free-standing (011) slab of polar orthorhombic (Pca21) HfO$_{2}$ with 8 cation layers, polar c axis, 37 Å² surface cell with 2 H$_{2}$O adsorbed per face and 1 H⁺ moved from the P+ face to the P− face by r²SCAN+rVV10 (remark: not checked against measurements) => effective coordination number in cation layer 1 (counted from the polarization's positive face) 5.6, effective coordination number in cation layer 2 (counted from the polarization's positive face) 6.9, effective coordination number in cation layer 3 (counted from the polarization's positive face) 6.8, effective coordination number in cation layer 4 (counted from the polarization's positive face) 6.8, effective coordination number in cation layer 5 (counted from the polarization's positive face) 6.8, effective coordination number in cation layer 6 (counted from the polarization's positive face) 6.8
freestanding (111) film of cubic-phase CeO$_{2}$ (fluorite, space group Fm-3m) with a thickness of 5 cation layers, H$_{2}$O adsorbed on both faces, 5 per 51 Å² on each by r²SCAN+rVV10 (remark: not checked against measurements) => effective coordination number in cation layer 1 (counted from the surface, mean of both faces) 7.2, effective coordination number in cation layer 2 (counted from the surface, mean of both faces) 8.0, effective coordination number in cation layer 3 (counted from the surface, mean of both faces) 8.0
isolated slab of 8 cation layers cleaved from bulk α-Al$_{2}$O$_{3}$ (corundum, R-3c) along the (0001) plane, indexing cell 4.8 × 4.8 × 13.0 Å, biaxial strain: +2%, adsorbates: none by r²SCAN+rVV10 (remark: not checked against measurements) => effective coordination number in cation layer 1 (counted from the surface, mean of both faces) 4.3, effective coordination number in cation layer 2 (counted from the surface, mean of both faces) 5.9, effective coordination number in cation layer 3 (counted from the surface, mean of both faces) 5.8, effective coordination number in cation layer 4 (counted from the surface, mean of both faces) 5.8
free-standing (111) slab of polar orthorhombic (Pca21) Hf$_{0.5}$Zr$_{0.5}$O$_{2}$ with 8 cation layers, polar axis [001], Hf planes alternating with Zr planes, O → 2 F substitution at a coverage of 4 per 45 Å² on each surface by r²SCAN+rVV10 (remark: not checked against measurements) => effective coordination number in cation layer 1 (counted from the polarization's positive face) 6.5, effective coordination number in cation layer 2 (counted from the polarization's positive face) 6.6, effective coordination number in cation layer 3 (counted from the polarization's positive face) 6.6, effective coordination number in cation layer 4 (counted from the polarization's positive face) 6.6, effective coordination number in cation layer 5 (counted from the polarization's positive face) 6.6, effective coordination number in cation layer 6 (counted from the polarization's positive face) 6.5
freestanding Ga$_{2}$O$_{3}$ membrane with (100) faces and 6 cation layers, taken from the β polymorph (C2/m), indices based on a 12.2 × 3.0 × 5.8 Å unit cell, 2×1 supercell, coverage of 2 HCl per 35 Å² on each side by r²SCAN+rVV10 (remark: not checked against measurements) => effective coordination number in cation layer 1 (counted from the surface, mean of both faces) 4.7, effective coordination number in cation layer 2 (counted from the surface, mean of both faces) 4.9, effective coordination number in cation layer 3 (counted from the surface, mean of both faces) 4.9
6-cation-layer rutile (P42/mnm) GeO$_{2}$(001) slab in vacuum, no adsorbates by r²SCAN+rVV10 (remark: not checked against measurements) => effective coordination number in cation layer 1 (counted from the surface, mean of both faces) 4.0, effective coordination number in cation layer 2 (counted from the surface, mean of both faces) 5.8, effective coordination number in cation layer 3 (counted from the surface, mean of both faces) 5.8
isolated slab of 3 cation layers cleaved from bulk brookite TiO$_{2}$ parallel to (100), orientation given in the axes of a 9.2 × 5.4 × 5.1 Å cell, both faces clean by r²SCAN+rVV10 (remark: not checked against measurements) => effective coordination number in cation layer 1 (counted from the face with the higher vacuum level) 4.4, effective coordination number in cation layer 2 (counted from the face with the higher vacuum level) 5.9, effective coordination number in cation layer 3 (counted from the face with the higher vacuum level) 4.3
a free-standing (011) film of 3 cation layers cut from antipolar orthorhombic (Pbca) ZrO2, indexed on a 10.1 × 5.3 × 5.1 Å cell, bare by r²SCAN+rVV10 (remark: not checked against measurements; the film left that phase as it relaxed, and what it became depends on the search) => effective coordination number in cation layer 1 (counted from the surface, mean of both faces) 4.8, effective coordination number in cation layer 2 (counted from the surface, mean of both faces) 4.9
free-standing (100) film of 6 cation layers cut from body-centred tetragonal (P42/mnm) GaN, indices based on a 5.5 × 5.5 × 3.2 Å unit cell, 2×1 supercell, coverage of 2 H$_{2}$O per 35 Å² on each side by r²SCAN+rVV10 (remark: not checked against measurements) => effective coordination number in cation layer 1 (counted from the surface, mean of both faces) 3.9, effective coordination number in cation layer 2 (counted from the surface, mean of both faces) 4.0, effective coordination number in cation layer 3 (counted from the surface, mean of both faces) 4.0
free-standing rock-salt (Fm-3m) MgO(100) slab with 8 cation layers, 2×2 supercell, 1 NH$_{3}$ adsorbed on each surface per 35 Å² cell by r²SCAN+rVV10 (remark: not checked against measurements) => effective coordination number in cation layer 1 (counted from the surface, mean of both faces) 5.2, effective coordination number in cation layer 2 (counted from the surface, mean of both faces) 6.0, effective coordination number in cation layer 3 (counted from the surface, mean of both faces) 6.0, effective coordination number in cation layer 4 (counted from the surface, mean of both faces) 6.0
a free-standing (0001) film of 3 cation layers cut from wurtzite (P63mc) ZnO, 2×2 cell, with 2 × (OH⁻ added on the positive face and H⁺ added on the negative face) per 36 Å² cell by r²SCAN+rVV10 (remark: not checked against measurements) => effective coordination number in cation layer 1 (counted from the polarization's positive face) 4.3, effective coordination number in cation layer 2 (counted from the polarization's positive face) 4.0, effective coordination number in cation layer 3 (counted from the polarization's positive face) 3.8